formula; symmetry; case; functional; remark; computed band gap Eg [eV]; observed
TiNi4; I4/m; -; optB88-vdW; -; 0.00; -
CoCu₃; C2/m; -; HISS; -; 0.00; -
IrCo2Ni; P-6m2; (11-20) surface, 5.2 Å film; HSE06; -; 0.00; -
Au2Ag12In5; C2/m; (010) surface, 7.7 Å film; PBEsol; -; 0.00; -
IrF3; R-3c; (11-20) surface, 9.9 Å film; PBEsol; -; 0.35; -
CsAu2F7; C2/c; (001) surface, 9.4 Å film; r²SCAN+D3(BJ)-ATM; -; 2.44; -
Pb₄SSeTe₂(010) slab; Cm; 8.8 Å slab; sX-LDA; -; 1.16; -
Ca₃CuIn₃Si₂(101̄0) slab; P6̄2m; 18.7 Å slab; LDA; -; 0.00; -
SrCrNiP₂(100) slab; I4̄m2; 3.8 Å slab; HSE06; -; 0.00; -
NbO2; P21/c; -; vdW-DF3-opt1; doubtful: the gap is so narrow that the bands may be crossed or inverted; 0.13; NbO2 (I41/a): band gap = 0.88 eV
BaZnAl₃(100) slab; I4̄m2; 6.7 Å slab; HSE06; -; 0.00; -
TaCuZn₂(110) slab; P4mm; 4.0 Å slab; HISS+SOC; -; 0.00; -
Y2IrSi2; C2/m; (010) surface, 6.3 Å film; HISS; -; 0.00; -
NaP; P212121; (001) surface, 10.0 Å film; LDA; -; 1.07; -
Ni₂SnSb; Pmmn; -; PBEsol; -; 0.00; -
La6In2Al; P-62m; (10-10) surface, 7.3 Å film; HSE12s; -; 0.00; -